ordered Cd0.6Zn0.4Se0.4Te0.6(100) surface in Imm2, #44, thickness t = 8.7 Å / PET-OMAD-S (machine-learned potential) / specific surface energy 0.25 J m-2
CsCdBiBr6 (cesium cadmium bismuth bromide) in P312, #149, (11-20) surface, thickness t = 14.5 Å / MS1 (remark: doubtful: it includes the strain energy of another functional's geometry) / specific surface energy 0.10 J m-2
Mg-Au-Al compound Mg8AuAl2 in Immm, #71, (001) surface, thickness t = 14.3 Å / r2SCAN+rVV10 (remark: doubtful: it includes the strain energy of another functional's geometry) / specific surface energy 0.86 J m-2
TaNb2C2 (tantalum niobium carbide) in R-3m, #166, (11-20) surface, thickness t = 4.7 Å / GGA-PBEsol / specific surface energy 3.44 J m-2